r2SCAN run on SrLaCu4 (0001) surface (P6/mmm) finished: electron work function = 2.4 eV
r2SCAN run on Zr4GeN2 (110) surface (Cmcm) finished: electron work function = 2.8 eV
r2SCAN run on SmCo2RuB2 (201) surface (Cmmm) finished: electron work function = 3.7 eV
r2SCAN run on MnPd3 (10-10) surface (P63/mmc) finished: electron work function = 4.8 eV
r2SCAN run on Sm5NiBi2 (201) surface (Pbam), treated as non-magnetic finished: electron work function = 3.1 eV
PBEsol run on TiB2 (I41/amd), (110) surface finished: electron work function = 4.3 eV [expt.: TiB2 (P6/mmm): work function 3.95 eV (probably effective work function, thermionic emission)]
r2SCAN run on NbFeAs (F-43m), (110) surface, no spin finished: electron work function = 4.0 eV
r2SCAN run on Fe5ZnB2 (114) surface (I4/mcm) finished: electron work function = 4.4 eV
r2SCAN run on Zr2RuPd2 (105) surface (I4/mmm) finished: electron work function = 4.1 eV
r2SCAN run on ThZr2 (P6/mmm), (11-20) surface finished: electron work function = 3.7 eV
r2SCAN run on Zr2N (210) surface (P4/mmm) finished: electron work function = 2.9 eV
r2SCAN run on VIr4Zn3 (001) surface (Pmmn) finished: electron work function = 4.9 eV
r2SCAN run on Sc4Ir7As6 (211) surface (Im-3m) finished: electron work function = 4.0 eV
r2SCAN run on Zr5Pt2In4 (111) surface (Cmmm) finished: electron work function = 4.2 eV
r2SCAN run on Zr8O3N2 (100) surface (C2/m) finished: electron work function = 4.0 eV
r2SCAN+rVV10 run on NiIrGe2 (100) surface (P21/c), treated as non-magnetic finished: electron work function = 4.7 eV
r2SCAN run on Mg3GeN (111) surface (Pm-3m) finished: electron work function = 4.2 eV
r2SCAN run on NiCu2Au5 (104) surface (P4/mmm) finished: electron work function = 5.0 eV
r2SCAN run on ScZrIr2 (311) surface (P4/mmm) finished: electron work function = 3.6 eV
r2SCAN run on CeB2 (11-22) surface (P6/mmm) finished: electron work function = 2.7 eV
r2SCAN run on Fe2MnSi (201) surface (P42/mmc) finished: electron work function = 4.3 eV
r2SCAN+rVV10 run on K2La5In2Te6 (10-15) surface (P-3m1) finished: electron work function = 3.2 eV
r2SCAN run on Co2NbGa (110) surface (Fm-3m) finished: electron work function = 4.4 eV
r2SCAN run on Pt3B (P6322), (0001) surface finished: electron work function = 5.6 eV